Calculations on missing In atom with H added, near the boundary of amorphous HfO₂ on amorphous In₂O₃ (3.0 Å from interface 1 on the amorphous In₂O₃ side) with DFT-HSE06 (remark: one site in one model; this method missed its lab check) yield an isotropic O-17 hyperfine coupling of the atom with the most spin (charge state 0) of -23.3 MHz.